DFT results

We ran MS-B86bl on RhPt3Al4 (space group R3) and found that its density of states within about 0.4 eV of the Fermi energy is 0.415 states/eV per atom.
When a substitutional O impurity at the S site (O_S) (site 2 of 5) in ordered HfS1.25Se0.5Te0.25 (space group Cm) (site fraction 1/20) is calculated with rVV10 (remark: doubtful: the average over energy may be far from the value at the Fermi level itself, and can even change the other way), the density of states within about 0.4 eV of the Fermi energy is 0.179 states/eV per atom.